Calculated properties

scalar-relativistic PBE0 run on an isolated pair of neutral F and Cl atoms, lowest electronic state found, classical scattering by the repulsive part of the potential, by centre-of-mass energy (remark: not checked against measurements) finished: momentum-transfer cross section (at 100 eV) = 2.07 Å², momentum-transfer cross section (at 300 eV) = 1.24 Å², momentum-transfer cross section (at 1000 eV) = 0.551 Å², momentum-transfer cross section (at 3000 eV) = 0.219 Å²
scalar-relativistic r2SCAN run on isolated Mg⁰–Au⁰ atom pair, lowest electronic state found, classical scattering by the repulsive part of the potential, Mg striking Au at rest, by laboratory energy (remark: not checked against measurements) finished: nuclear stopping cross section (at 112 eV) = 86.4 eV Å², nuclear stopping cross section (at 337 eV) = 157 eV Å², nuclear stopping cross section (at 1123 eV) = 270 eV Å², nuclear stopping cross section (at 3370 eV) = 406 eV Å²
GGA-PBEsol run on ZrO2 + 25 at.% Sn (cation basis), orthorhombic Pbca, antipolar, stress-free, one quasi-random Zr24Sn8O64 cell (remark: not checked against measurements) finished: shortest edge of the pseudocubic cell = 5.022 Å, middle edge of the pseudocubic cell = 5.074 Å, longest edge of the pseudocubic cell = 5.237 Å
HSE06-D3(BJ)//r2SCAN+rVV10 run on otherwise clean Si0.5Ge0.5(001)-2×1, strained to the lattice of Si (−2.0%), reaction SiH2* → SiH* + H* (decomposition of an adsorbed fragment; the group's H moves to a surface Ge atom that is bonded to its site) bridging neighbouring atoms of two dimers in one row (Si and Si), 2.36 nm² cell (remark: not checked against measurements; one random arrangement of the alloy; the reference surface relaxed to a lower form) finished: reaction energy = 0.56 eV, reaction energy (to the product, at the best site found) = -0.05 eV
transition-state theory on HSE06-D3(BJ)//r2SCAN+rVV10 run on Cu2O(100) with 5.6 bridging OH per 100 Å² (model for the native oxide on copper), butanal adsorbed, 1.43 nm² cell, gas at 10 Pa (remark: not checked against measurements) finished: log10 of the equilibrium fractional coverage by the intact molecule, ignoring reactions (250 °C) = -6.2
LC-ωPBE-D3(BJ)/SMD//B3LYP-D4 run on the aqueous cleavage of the Ge-Si bond of GeH(SiH3)2-SiH3 (a cluster model of SiGe) by HF2⁻, 3 further explicit waters, etchant at 1 mol/L, direct path with no adduct (remark: this method missed its lab check; ωB97M-V's barriers for Ge and SiGe are far above those from measured etch rates) finished: Gibbs energy barrier at 25 °C (largest rise from the reactants or any minimum reached first) = 183.0 kJ/mol, log10 of the Eyring rate per bond in s⁻¹ (25 °C, 1 mol/L of etchant) = -19.3
rev-vdW-DF2 on r2SCAN+rVV10 geometries run on single NH3 molecule on free-standing 1L h-BN with a triangular N-centred four-atom vacancy whose 6 edge atoms are replaced by O (remark: r2SCAN+rVV10 missed its lab check on the few such cases measured) finished: adsorption energy (in its physisorption well, negative if bound) = -0.270 eV
r2SCAN ΔSCF run on amorphous InGaZnO_x (In/Ga/Zn molar ratio 1/1/2), In atom (neighbours O at 2.14, 2.22, 2.27, 2.37 and 2.45 Å; H at 1.81 Å; nearest metal Zn at 3.09 Å; 1.81 Å from the defect) at an O vacancy holding one H (charge -1; as H on metal; the missing O was bonded to 2 In and 2 Zn; nearest metals Zn at 1.6 Å, In at 1.9 Å, Zn at 2.3 Å, In at 2.8 Å and Zn at 3.5 Å) (remark: not checked against measurements; a learned potential made the glass; metals trap two of the electrons, and in HSE06 such forms are almost never as stable as charge +1; without the cell's charged background, about 0.2 eV higher per unit of positive charge) finished: core-level In 3d binding-energy shift (relative to its element's mean in the defect-free film) = 0.15 eV
r2SCAN meta-GGA run on Ti substituting for Al at the (211) twin boundary in θ-CuAl2, 1.36 solute atoms per nm² (remark: not checked against measurements; may include another fault beside the boundary) finished: segregation energy from the same sort of site in bulk CuAl2 (negative if bound) (most stable site) = -0.57 eV
transition-state theory with Eckart tunneling on ωB97M-V//ωB97X-D3(BJ) run on gas-phase reaction NH3 + Si(OH)3(Si(OH)3) → SiH(OH)3 + Si(OH)3(NH2), second reactant: a molecular model of an oxygen vacancy, which is an Si-Si bond; surface modeled: silica (remark: not checked against measurements; another of the model's groups binds in the highest saddle, which may lie too low; one step's saddle wasn't found in DFT) finished: log10 of the reaction probability per collision (100 °C, high-pressure limit) = -16.3, log10 of the reaction probability per collision (200 °C, high-pressure limit) = -14.0, log10 of the reaction probability per collision (300 °C, high-pressure limit) = -12.5, log10 of the reaction probability per collision (400 °C, high-pressure limit) = -11.4
r2SCAN+rVV10 run on clean Cu(111), surface Cu atom (bonded to 9 Cu, and to S of the adsorbate; 0.1 Å above the adsorbate-free surface's top heavy atom; one of 3 alike) beside reacted COS (split into CO (on Cu) and S (on Cu)), coverage 1.14 per nm² (remark: other products may be lower) finished: shortest bond length Cu-Cu = 2.48 Å, longest bond length Cu-Cu = 2.64 Å, bond length Cu-S (to the adsorbate) = 2.21 Å
HSE06 on r2SCAN+rVV10 geometries run on monoclinic (P21/c) ZrO2 with uncompensated vacancies on 3.12% of the O sites, stress-free, Zr32O62 cell (remark: not checked against measurements) finished: highest filled level relative to the polar Pca21 phase's (aligned at the anions) = 0.59 eV, lowest empty level relative to the polar Pca21 phase's (aligned at the anions) = -0.11 eV
ωB97M-V//ωB97X-D3(BJ) run on gaseous RuO3F, name: fluorotrioxoruthenium finished: O 2p share of the orbital emptied by vertical ionization = 56 %, Ru 4d share of the orbital emptied by vertical ionization = 38 %, F 2p share of the orbital emptied by vertical ionization = 5 %, root-mean-square radius of the orbital emptied by vertical ionization = 1.4 Å
transition-state theory on optB88-vdW//r2SCAN+rVV10 run on amorphous TiO2 surface bearing 4.1 OH groups per nm², reaction Ru(tmm)(CO)3 → Ru(tmm)(CO)2* + CO (Ru(tmm)(CO)3 = tricarbonyl(trimethylenemethane)ruthenium) at a full inhibitor layer of butylphosphonic acid (bound by BuPO3H2 + OH* → PC4H10O3* + H2O; 3.4 per nm²), 1.46 nm² cell, gas at 10 Pa (remark: not checked against measurements; one patch of a glass that a learned potential made; with estimated vibrations) finished: log10 of the rate constant of the reaction from the adsorbed state in s⁻¹ (250 °C) = -9.5
optB88-vdW//rev-vdW-DF2 run on the reaction CH3* + O* → CH2* + OH* on W(110) (remark: the same calculation in rev-vdW-DF2 missed its lab check) finished: activation barrier from the separately adsorbed reactants = 1.46 eV
r2SCAN meta-GGA run on amorphous In-Ga-Zn oxide (In:Ga:Zn = 10:1:1), In atom (with a share of the trapped electrons; neighbours O at 2.14, 2.16, 2.21 and 2.36 Å; nearest metal In at 2.69 Å; 2.25 Å from the defect) at an O vacancy holding one H (charge -1; as H on metal; the missing O was bonded to 3 In; nearest metals In at 2.1 Å, In at 2.2 Å, In at 2.3 Å, In at 2.6 Å and In at 3.6 Å) (remark: not checked against measurements; a learned potential made the glass; it may ionize in a larger cell; metals trap two of the electrons, and in HSE06 such forms are almost never as stable as charge +1; without the cell's charged background, about 0.2 eV higher per unit of positive charge; with the core hole its sign may differ) finished: initial-state In 1s binding-energy shift (relative to its element's mean in the defect-free film) = 0.14 eV, initial-state In 1s binding-energy shift (relative to the same atom without the defect) = 0.14 eV
transition-state theory with Eckart tunneling on ωB97M-V//ωB97X-D3(BJ) run on vapor-phase conversion of NbF5 and CH3 into NbF4 and CH3F by an abstraction mechanism (remark: not checked against measurements) finished: log10 of the reaction probability per collision (100 °C, high-pressure limit) = -17.7, log10 of the reaction probability per collision (200 °C, high-pressure limit) = -14.7, log10 of the reaction probability per collision (300 °C, high-pressure limit) = -12.8, log10 of the reaction probability per collision (400 °C, high-pressure limit) = -11.4
r2SCAN-D4/SMD//B3LYP-D4 with no outer waters run on the aqueous half-reaction [MoF5(OH)]⁻ + H⁺ + e⁻ ⇌ [MoF5(H2O)]⁻ (remark: the same calculation in ωB97M-V/SMD missed its lab check; the method's mean absolute error on like measurements is 0.26 V) finished: standard reduction potential vs SHE = 0.09 V
HSE06 on r2SCAN+rVV10 geometries run on a free-standing (100) film of 6 cation layers cut from antipolar orthorhombic (Pbca) Hf0.5Zr0.5O2, indexed on a 10.0 × 5.2 × 5.1 Å cell, Hf and Zr in alternate planes, with 1 H2O taken up on each face per 27 Å² cell (remark: not checked against measurements; sensitive to the arrangement of H; the k-mesh can miss a band edge) finished: ionisation energy (mean of both faces) = 7.60 eV, electron affinity (mean of both faces) = 2.01 eV, calculated band gap (counting any surface states) = 5.59 eV
B2GP-PLYP-D3(BJ)//ωB97X-D3(BJ) run on gaseous Mo(CNMe), name: (methyl isocyanide)molybdenum (remark: a ground state's spin is unsure; spin-contaminated) finished: electronic energy of the septet relative to the quintet = 0.17 eV
r2SCAN with spin–orbit coupling + Boltzmann transport with a constant mean free path run on Lu4Ru7Ge6 (Im-3m), r2SCAN structure (remark: not checked against measurements) finished: transverse orbital magnetoresistance Δρ/ρ (averaged over three axes, with field times mean free path at 100 T nm) = 2.7 %, transverse orbital magnetoresistance Δρ/ρ (averaged over three axes, with field times mean free path at 1000 T nm) = 70 %, longitudinal orbital magnetoresistance Δρ/ρ (averaged over three axes, with field times mean free path at 100 T nm) = 1.5 %, longitudinal orbital magnetoresistance Δρ/ρ (averaged over three axes, with field times mean free path at 1000 T nm) = 16 %
GGA-PBEsol run on body-centered cubic molybdenum, Ge on a lattice site (remark: this method missed its lab check) finished: change in formation energy at a hydrostatic volume change of -1.5% = -44 meV, change in formation energy at a hydrostatic volume change of +1.5% = 37 meV, change in formation energy at -2% biaxial strain in the (110) plane = -79 meV, change in formation energy at +2% biaxial strain in the (110) plane = 40 meV, change in formation energy at -1% strain under uniaxial stress along [100] = -20 meV, change in formation energy at +1% strain under uniaxial stress along [100] = 7 meV
GGA-PBEsol run on cluster of 3 Pt atoms on Pt(111), lowest form found, unreacted with the surface (remark: the same calculation in r2SCAN+rVV10 missed its lab check; the program warned about an electronic state) finished: binding energy per atom against free atoms (positive if bound) = 5.41 eV
transition-state theory on ωB97M-V//r2SCAN+rVV10 run on amorphous Al2O3 surface bearing 7.2 OH groups per nm², reaction O-H* + Mo(NtBu)2(NMe2)2 → O-Mo(NtBu)2(NMe2)* + HNMe2 (Mo(NtBu)2(NMe2)2 = bis(tert-butylimido)bis(dimethylamido)molybdenum) at a full inhibitor layer of acetylacetone (enol) (bound by Hacac + OH* → C5H7O2* + H2O; 3.6 per nm²), less one molecule per cell,, 1.11 nm² cell, gas at 10 Pa (remark: not checked against measurements; a lower path may exist; crowded by its periodic images; one patch of a glass that a learned potential made; the slab has a lower form; with estimated vibrations) finished: log10 of the net rate per site in s⁻¹, ignoring competing reactions (150 °C) = -17.2, log10 of the net rate per site in s⁻¹, ignoring competing reactions (250 °C) = -15.4, log10 of the net rate per site in s⁻¹, ignoring competing reactions (350 °C) = -14.1